{"formula": "hexagonal InYAl", "sg": "P6_3/mmc", "xc": "MACE-MPA-0 (machine-learned potential)", "shear modulus (Hill average) [GPa]": 39.50, "Young's modulus (Hill average) [GPa]": 95.56, "elastic constant C11 [GPa]": 110.9, "elastic constant C12 [GPa]": 26.62, "elastic constant C13 [GPa]": 38.26, "elastic constant C33 [GPa]": 71.54}
{"formula": "rhombohedral NiZrO3", "sg": "R-3", "case": "(10-10)-plane biaxial strain: +0.5%", "xc": "DFT-LDA", "largest spin moment on one atom [μB]": 1.513}
{"formula": "Cu3AsS4", "sg": "P-43m", "case": "+1% uniaxial strain along [110]", "xc": "r2SCAN meta-GGA", "density of states within about 0.2 eV of the Fermi level [states/eV per atom]": 0.282, "energy relative to the unstrained cell [meV/atom]": 0.516, "uniaxial stress, positive in tension [GPa]": 0.859}
{"formula": "monoclinic CsKAg2O4", "sg": "C2", "case": "(001)-plane biaxial strain: -2%", "xc": "DFT (PBEsol)", "static permittivity": 6.9}
{"formula": "tetragonal MgSc2Ru", "sg": "P4/mmm", "xc": "DFT (PBEsol)", "remark": "without LO-TO splitting", "top optical phonon [cm⁻¹]": 286}
{"formula": "trigonal MgCd3SeTe3", "sg": "P3m1", "case": "under uniaxial strain of -0.75% in the [11-20] direction", "xc": "HSE06 hybrid DFT", "remark": "without LO-TO splitting", "top optical phonon [cm⁻¹]": 265}
{"formula": "hexagonal ScZrSnC", "sg": "P6_3mc", "xc": "MACE-MPA-0 (machine-learned potential)", "lowest optical phonon at the zone centre (negative if imaginary) [cm⁻¹]": 57.47}
{"formula": "orthorhombic nickel monoboride", "sg": "Pnma", "xc": "DFT (PBEsol)", "electron-phonon coupling constant λ": 0.300, "electrons' mean free path at 300 K [nm]": 7.268}
{"formula": "trigonal TiMo2SiC4", "sg": "P3m1", "xc": "r2SCAN meta-GGA", "energy of formation [eV per atom]": 0.03}
{"formula": "In3GaP2Sb2", "sg": "R3m", "case": "+1.2% biaxial strain in the (0001) plane", "xc": "SevenNet-0 (machine-learned potential)", "lowest optical phonon at the zone centre (negative if imaginary) [cm⁻¹]": 30.67}
{"formula": "ZnAl2O4 spinel", "sg": "Fd-3m", "case": "-2% biaxial strain in the (110) plane", "xc": "SCAN0", "calculated band gap [eV]": 7.20}
{"formula": "orthorhombic KO2Cl", "sg": "Cmcm", "xc": "AK13", "calculated band gap [eV]": 3.25}